At the HSE06 hybrid DFT level, the Ga_As[0] defect (site 5 of 6) in monoclinic InGaAl4As6 in No. 6 (supercell of 24 atoms) (remark: doubtful: the moment doesn't fit the electron count, so bands are partly filled on this k-mesh) shows a calculated widest gap in the density of states around EF of 0.605 eV, a calculated HOMO-LUMO energy gap ΔEHL of 0.000 eV, a total magnetic moment per cell of 0.501 μB and a maximum local spin moment of 0.108 μB.
At the DFT (PBEsol) level, the Zn_Ga[0] defect in monoclinic Zn3GaAlN4 in No. 9 (supercell of 36 atoms) (remark: doubtful: the moment doesn't fit the electron count, so bands are partly filled on this k-mesh) shows a calculated widest gap in the density of states around EF of 0.773 eV and a calculated HOMO-LUMO energy gap ΔEHL of 0.000 eV.
At the HSE06 hybrid DFT level, a neutral O interstitial in SrCu2B2O6 in I4/mcm (44-atom cell) (remark: not the ground state; doubtful: the moment doesn't fit the electron count, so bands are partly filled on this k-mesh) shows a calculated widest gap in the density of states around EF of 1.484 eV, a calculated HOMO-LUMO energy gap ΔEHL of 0.000 eV, a total magnetic moment per cell of 7 μB and a maximum local spin moment of 0.775 μB.
According to DFT (PBEsol), the Cs_i[0] defect in trigonal CsYCdBr6 in No. 149 (supercell of 27 atoms) has a calculated widest gap in the density of states around EF of 2.731 eV and a calculated HOMO-LUMO energy gap ΔEHL of 0.099 eV.
At the DD-r²SCANH level, monoclinic K2WO3S in No. 12 shows a calculated widest gap in the density of states around EF of 6.423 eV and a calculated HOMO-LUMO energy gap ΔEHL of 6.423 eV.
According to PBEsol+D3(BJ), Ge substituting for Al in SrAl2Se4 in Cccm (1 in 16) has a calculated widest gap in the density of states around EF of 1.415 eV and a calculated HOMO-LUMO energy gap ΔEHL of 0.171 eV.
At the HSE06 hybrid DFT level, the Te_i[0] defect in rhombohedral Cd5Zn2Te7 in No. 160 (supercell of 42 atoms) shows a calculated widest gap in the density of states around EF of 1.253 eV and a calculated HOMO-LUMO energy gap ΔEHL of 1.253 eV.
At the r2SCAN meta-GGA level, Bi substituting for Sn in Zn2SnSiO6 in C2 (1 in 4) shows a calculated widest gap in the density of states around EF of 1.657 eV and a calculated HOMO-LUMO energy gap ΔEHL of 0.437 eV.
At the r²SCAN+SOC level, tetragonal LaAg5F8 in No. 119 shows a calculated widest gap in the density of states around EF of 1.246 eV and a calculated HOMO-LUMO energy gap ΔEHL of 1.246 eV.
According to HSE06 hybrid DFT, the Te_Cl defect (site 1 of 2) in orthorhombic Rb4HCl3 in No. 65 (1 out of 12) has a calculated widest gap in the density of states around EF of 3.838 eV, a calculated HOMO-LUMO energy gap ΔEHL of 0.000 eV, a total magnetic moment per cell of 1 μB and a maximum local spin moment of 0.521 μB.
Experimentally, ZnTe (cubic, F-43m) has a band gap of 2.26 eV (300 K). According to GW (G₀W₀@r²SCAN), hexagonal zinc telluride (ZnTe) in No. 181 has a calculated widest gap in the density of states around EF of 1.316 eV and a calculated HOMO-LUMO energy gap ΔEHL of 1.316 eV.
At the HSE06 hybrid DFT level, In6GaPAs6 in P1 shows a calculated widest gap in the density of states around EF of 0.322 eV and a calculated HOMO-LUMO energy gap ΔEHL of 0.322 eV.